DFT results

| Crystal | Space group | Method | Remark | Formation energy [eV per atom] | experiment |
|---|---|---|---|---|---|
| CMoW | R3m | PW91 | doubtful: it includes the strain energy of another functional's geometry | -0.1 | - |
| Be$_2$Cd$_2$HgTe$_5$ | R3m | LDA | - | -0.2 | - |
| InGa2AlO6 | Cm | SevenNet-0 (machine-learned potential) | - | -2.1 | - |
| AlCu | Pmmn | PET-OMat-S (machine-learned potential) | - | -0.2 | AlCu (C2/m): formation enthalpy -9.8 kcal/mol, or -0.212 eV/atom (298 K) |